Simulation summary

## amorphous InGaZnO4 of low density (5.53 g/cm³), H atom (neighbours In at 1.92 Å (which has 5 O), In at 1.95 Å (5 O); nearest O at 2.85 and 2.86 Å) at an O vacancy holding two H (charge +2; as one H on metal and a hydroxyl; the missing O was bonded to 2 In and 1 Zn; nearest metals In at 2.1 Å, In at 2.1 Å, Zn at 2.6 Å, Zn at 3.6 Å and Zn at 3.6 Å)
LAK on r²SCAN geometries results
remark: such values missed their lab check, which had only other elements; a learned potential made the glass
²H quadrupole coupling constant C_Q: 0.061 MHz
quadrupole asymmetry parameter η: 0.15